DFT results

[PBEsol] TiAlGa2O6 (space group R3, no. 146): formation energy = -2.4 eV atom⁻¹